DFT results

CoCp2 adsorbed on Ge(100)-(2×1), with one OH and one H on each dimer, and every OH on the same side of the row, adsorbed without dissociation, 0.78/nm²; r²SCAN+rVV10 (remark: the gap nearly closes, so it's sensitive to the cell and method); shortest nonbonded distance from adsorbate Co to surface H 2.67 Å; largest change in Co-C bond length on adsorption -0.059 Å; largest change in C-C bond length on adsorption -0.024 Å